Zr3O2 (R-3c); r²SCAN; mean surface energy of the equilibrium shape 1.70 J/m²; flatness of the equilibrium shape 1; elongation of the equilibrium shape 1.05; sphericity of the equilibrium shape 0.95; formation energy of a 5 nm particle -2.096 eV per atom
CuZn2AlS4 (I-42m); DD-r2SCANH with spin-orbit coupling; calculated band gap 3.2 eV
AlFe₆Ge (P4/mmm); r²SCAN; volume 12 Å³ per atom
Zn₂CdMgTe₄ (I-4); G0W0 with spin-orbit coupling; calculated band gap 2.4 eV